First-principles data

Formula & Space group & Case & Functional & Remark & Result \\
\hline
La3GeN & Pm-3m & - & r²SCAN & - & crystal density 6.59 g cm⁻³; formation energy with respect to competing phases 44 meV atom⁻¹; cohesive energy of the solid 5.13 eV per atom; electronic density of states at the Fermi level N(E_F) 0.61 per eV per atom \\
AlTiN2 & P4/mmm & - & r²SCAN & - & formation energy -1.52 eV per atom \\
Pt4V3 & Amm2 & - & r²SCAN & the magnetic order is undecided & largest atom-resolved magnetic moment 1.30 μ_B; magnetisation μ_0M 0.14 T; absolute DOS spin polarization at E_F 20 % \\
Ho2MgTe4 & Fd-3m & (100) surface & r²SCAN & 4f levels left out & ionization energy (IE) calculated with a semilocal XC functional 5.74 eV; electron affinity E_ea calculated with a semilocal XC functional 4.71 eV \\
Ni2Zr2Hf & C2/m & - & r²SCAN & - & formation energy -0.35 eV per atom \\
CuAgSb2Se4 & P21/m & - & r2SCAN+D4 & - & B_0 42 GPa \\
V2Mn2CaNa2SiO12 & I41/acd & - & r²SCAN & - & formation energy -2.60 eV per atom \\
RbCa2La2BiFe2TiO12 & P-1 & - & r²SCAN & the magnetic order is undecided & largest atom-resolved magnetic moment 3.86 μ_B; magnetisation μ_0M 0.20 T; FM stabilisation energy against the most favourable competing order -164 meV per magnetic atom \\
Mo13N24(0001) slab & P-6m2 & - & r2SCAN+rVV10 & - & E_surf 1.41 J m⁻² \\
RbCsSi4O9(12-30) slab & P63 & - & r²SCAN & - & ionization potential 3.97 eV \\
HfZn2Rb2S5 & Cmcm & - & r²SCAN & - & crystal density 4.28 g cm⁻³; formation energy with respect to competing phases 20 meV atom⁻¹; cohesive energy of the solid 3.97 eV per atom \\
Sn12Ge11TeO48 & P1 & - & B3LYP & - & magnetization M 0.00 Bohr magnetons per atom \\